We ran r2SCAN on orthorhombic Ta-Mo-Co compound Ta2Mo3Co3 [Amm2] (remark: doubtful: it includes the strain energy of another functional's geometry) and found that its ΔHf is 0.28 eV per atom.
When orthorhombic Hf3NbSi8 (hafnium niobium silicide) [C222] is calculated with PBE, the ΔHf is -0.52 eV per atom.
We ran PET-MAD-S 1.6 (machine-learned potential) on rhombohedral ScGaN2 (scandium gallium nitride) [R-3m] and found that its ΔHf is -1.20 eV per atom.
When WHf3O8 [C2/m] is calculated with PBEsol, the ΔHf is -3.05 eV per atom.
When Ru3Co5 [Pmm2] is calculated with revTPSS (remark: doubtful: it includes the strain energy of another functional's geometry), the ΔHf is 0.20 eV per atom.
When MgCu2GeTe4 [I-4] is calculated with PBE+D2 (remark: doubtful: it includes the strain energy of another functional's geometry), the ΔHf is -0.17 eV per atom.
We ran PBEsol on monoclinic YSc2Al3N6 (yttrium scandium aluminum nitride) [C2/m] and found that its ΔHf is -1.53 eV per atom.
When trigonal AsPb2SbTe5 [P3m1] is calculated with rev-vdW-DF2, the ΔHf is -0.19 eV per atom.
We ran PBEsol on monoclinic HfZrTi2N4 (hafnium zirconium titanium nitride) [Cm] and found that its ΔHf is -1.93 eV per atom.
We ran SevenNet-0 (machine-learned potential) on hexagonal HfMo3S8 (hafnium molybdenum sulfide) [P-6m2] (remark: doubtful: it includes the strain energy of another functional's geometry) and found that its ΔHf is -0.97 eV per atom.
We ran SevenNet-0 (machine-learned potential) on L12 TaRh3 [Pm-3m] and found that its ΔHf is -0.61 eV per atom.
When rhombohedral In2Ga3Sb5 (indium gallium antimonide) [R3m] is calculated with optB88-vdW (remark: doubtful: it includes the strain energy of another functional's geometry), the ΔHf is -0.10 eV per atom.